First-principles data

compound & space group & case & functional & remark & result \\
\hline
CdCu$_2$GeSSe$_3$ & Cm, monoclinic & $\mathrm{Sb_{Ge}}$, in the growth limit that most favours this defect & r2SCAN with HSE06 band edges & - & defect formation energy at the valence band maximum (q = +1) 0.54 eV; defect formation energy at the valence band maximum (q = 0) 1.31 eV; defect formation energy at the valence band maximum (q = -1) 2.49 eV \\
Mg4ZrAg & P4/mmm & (100) surface, ending in half a plane of Mg2Ag over Mg2Zr & r2SCAN & - & electron work function 3.5 eV \\
Co4GaGe3 & R3 & (10-11) surface, ending in Co over Ga & r2SCAN & - & electron work function 4.4 eV \\
α-Al$_2$O$_3$ & - & $\mathrm{Zr_{Al}}$-$\mathrm{Ge_{Al}}$ complex & HSE06 & shallow levels aren't counted & highest thermodynamically stable charge state 2 e \\